First-principles data

At the r2SCAN+rVV10 level, the reaction O-[C4H12NSi]* + AlMe2(OiPr) → O-AlMe(OiPr)* + [C4H12NSi]Me (AlMe2(OiPr) = isopropoxodimethylaluminium) at a full inhibitor layer of bis(dimethylamino)dimethylsilane (bound by SiMe2(NMe2)2 + H* → SiC4H12N* + C2H7N; 1.8 per nm²) on amorphous Al2O3 with 7.2 OH per nm² (1.11 nm² cell) (remark: not checked against measurements; one patch of a glass that a learned potential made; the slab has a lower form) shows an apparent barrier (transition state vs. separated reactants) of 0.71 eV, an E$_{TS}$ − E$_{IS}$, with the adsorbed state as initial state (IS) of 2.67 eV, a final-state energy with products adsorbed, relative to reactants at infinite separation of -1.22 eV and a ΔE$_{rxn}$ (separated reactants → separated products) of 0.14 eV.
According to HSE06 on r2SCAN geometries, an O atom (neighbours Ga at 1.88 Å (which has 3 O), Zn at 2.04 Å (4 O), Zn at 2.10 Å (4 O), Zn at 2.16 Å (5 O); 3.1 Å from the defect) at an O vacancy (charge +1; the missing O was bonded to 1 Ga and 2 Zn; nearest metals Zn at 1.7 Å, Ga at 1.7 Å, Zn at 2.3 Å, Zn at 2.6 Å and Ga at 3.3 Å) in amorphous mixed oxide of indium, gallium and zinc in the atomic proportions 1:3:6 (remark: not checked against measurements; a learned potential made the glass; this form is never the stable one in HSE06) has a ¹⁷O a$_{iso}$ of -30.9 MHz, a smallest-magnitude principal value of the ¹⁷O hyperfine tensor of -17.7 MHz, an intermediate-magnitude principal value of the ¹⁷O hyperfine tensor of -18.1 MHz and a ¹⁷O HFC tensor principal value of greatest magnitude of -56.8 MHz.
At the r2SCAN-D4//ωB97X-D3(BJ) level, gaseous SeF2 (name: selenium difluoride) (remark: this method's mean absolute error is over its lab check's limit) shows an electron affinity (adiabatic) of 2.23 eV.
At the RPBE level, Co(0001) with Ga in a quarter of its top layer (remark: the added element's arrangement is assumed) shows a d-band center ε$_d$ (top-layer Co, vs. E$_F$) of -1.43 eV.
At the HISS level, the H interstitial at the SiO$_2$/Si$_{0.5}$Ge$_{0.5}$(001) interface (Si$_{0.5}$Ge$_{0.5}$ strained to Si) (8.4 Å inside Si$_{0.5}$Ge$_{0.5}$ from interface 1, neighbours 1 Ge + 1 Si (charge +1) and 1 Si (charge -1)) (remark: one site in one model; shallow levels aren't counted) shows an equilibrium trap charge state with the Fermi level at E$_v$ of Si$_{0.5}$Ge$_{0.5}$ of 1 e and a stable charge state for the Fermi level at the Si$_{0.5}$Ge$_{0.5}$ conduction band minimum of -1 e.
According to r2SCAN (VASP), Fe on Ga's site at the extrinsic stacking fault on (111) in GaAs [F-43m] (charge 0) has a m_Fe at the fault-plane nearest site of 3.58 Bohr magnetons and a μ(Fe) far from the fault of 3.57 Bohr magnetons.
At the PBEsol on rescaled r2SCAN geometries level, a free-standing 0.56 nm thick (111) film of PtAl [P213] (8 atomic layers, unlike faces with the top one Pt-terminated and cut 0.87 Å above the next Al layer) shows a g(E$_F$), electronic density of states per atom at the Fermi level of 0.392 states/(eV atom).
At the transition-state theory with Eckart tunneling on PBE0-D3(BJ)//ωB97X-D3(BJ) level, the gas-phase abstraction Al(CH3CH(CH3)O)(CH3)2 + CH3 → Al(CH3CH(CH2)O)(CH3)2 + CH4 shows a log10 k at 100 °C (high-pressure limit, k in cm³ molecule⁻¹ s⁻¹) of -18.5, a log10 k at 200 °C (high-pressure limit, k in cm³ molecule⁻¹ s⁻¹) of -17.7, a log10 k at 300 °C (high-pressure limit, k in cm³ molecule⁻¹ s⁻¹) of -17.0 and a log10 k at 400 °C (high-pressure limit, k in cm³ molecule⁻¹ s⁻¹) of -16.5.
According to CCSD(T)//PBE0-D3(BJ), the gas-phase reaction Pd(acac)2 + HF → PdF(acac) + Hacac (acac: acetylacetonato) (remark: not checked against measurements) has a reaction enthalpy at 298 K of 175.9 kJ/mol.
At the r2SCAN+rVV10//rev-vdW-DF2 level, the reaction CH2NH2* → CH2NH* + H* on Ni-terminated δ-Ni2Si(100) (axes b < a < c) (remark: the same calculation in rev-vdW-DF2 missed its lab check) shows an activation energy from the adsorbed reactant of 1.15 eV.
At the r2SCAN + T-matrix and Boltzmann transport level, the point defect $\mathrm{Cu_{C}}$ in 4H-SiC [P6$_3$mc, no. 186] (4H polytype, quasi-cubic C site, charge q = 0, spin moment 3 μ$_B$, isotropic average) (remark: this method missed its lab check; leaves out scattering by the defect's spin or reorientation) shows a k$_L$ (300 K, defect conc. 1e17 cm⁻³) of 424 W/mK, a lattice thermal conductivity κ$_L$ (300 K, 1e18 defects/cm³) of 397 W/mK, a phonon contribution to the thermal conductivity at 300 K with 1 × 10¹⁹ defects per cm³ of 316 W/mK and a k$_{ph}$ (300 K, defect conc. 1e20 cm⁻³) of 172 W/mK.
According to r2SCAN+rVV10, W(NtBu)2(NMe2)2 adsorbed on β-Si3N4(0001) with 6.0 NH2 and 6.0 NH per nm² (associative (non-dissociative) adsorption at 0.67 nm⁻²) has a net Bader charge of the adsorbate of -0.01 e and an E$_{vac}$(after adsorption) − E$_{vac}$(before adsorption) of -0.06 eV.